Simulation summary

compound, space group, system, method, result
La5Pt2Sn, Fmmm, "neutral La-on-Pt antisite (site 1 of 2), 32-atom cell", mBEEF, "near-Fermi-level density of states (DOS, window half-width ≈ 0.4 eV) 0.978 states/eV per atom"
FeCo2Ni2, I4mm, -, DFT-r2SCAN, net magnetization 1.55 μB per atom